Calculated properties

ordered Hg0.4Zn0.6S0.8Se0.2 [I-4m2] was studied in PET-MAD-S 1.6 (machine-learned potential), where its heat of formation equals -0.7 eV atom⁻¹.
Within PBEsol, KLi5F6 [C2/m] is found to have a heat of formation of -2.8 eV atom⁻¹.
CsAlSe3 [Cc] was studied in PET-OMAD-S (machine-learned potential), where its heat of formation equals -0.9 eV atom⁻¹.
BaSc2HfO6 [R3] was studied in r2SCAN+D3(BJ), where its average electron effective mass equals 2.17 m₀.
Within HSE06, ordered In0.5Al0.5P0.75Sb0.25 [Cm] is found to have a volume of 25 A^3/atom.
LaTaPO [P4/nmm] was studied in r2SCAN-L, where its density of states N(E) averaged over approximately EF ± 0.2 eV equals 0.404 states/eV per atom.
MoCuAl [Imma] was studied in PBEsol, where its density of states N(E) averaged over approximately EF ± 0.2 eV equals 0.462 states/eV per atom, its shear modulus (VRH average) equals 113.9 GPa, its VRH Young's modulus equals 286.4 GPa, its ħω_p (directional average) equals 3.306 eV, its ρ × λ (directional average) equals 17.41 10⁻¹⁶ Ω m² and its Poisson's ratio νH in the Hill approximation equals 0.258.
CsAlSe2 [Ama2] was studied in TPSSh, where its computed band gap equals 3.8 eV.
Hf2TiS2Se4 [P3m1] was studied in rev-vdW-DF2, where its density of states N(E) averaged over approximately EF ± 0.2 eV equals 0.128 states/eV per atom.
Within HSE06, Sb2CrO2Se3 [I4/mmm] is found to have a heat of formation of -0.6 eV atom⁻¹.
ordered Ge0.2Si0.8C [I-4] was studied in PBEsol (remark: doubtful), where its lattice thermal conductivity in the c direction at room temperature equals 149.0 W m⁻¹ K⁻¹.
In2Te [R-3m] (at 6 GPa) was studied in r2SCAN, where its relative volume change equals -13.86 %.
Within DD-r2SCANH, LiNaMoO4 [I-4] is found to have a computed Eg (direct) of 8.594 eV.
Within HSE06, L12 NbCo3 [Pm-3m] is found to have a volume of 11 A^3/atom.
AuNa2Ag [I-4m2] was studied in PBEsol (remark: doubtful: the cell and its end members may not have kept one structure), where its mixing energy relative to AuAg3 and AuNa3 in the I4/mmm structure equals -8.916 meV per atom.
Within HSE06, La5YIn2N2 [I4/mmm] is found to have a computed band gap of 0.0 eV.